{"compound": "Ti2MnPt2CuIn2", "space_group": "P-4m2, No. 115", "system": "in the unit cell of Ti2MnPt2CuAl2", "method": "MACE-MPA-0 (machine-learned potential)", "bulk modulus B [GPa]": 265}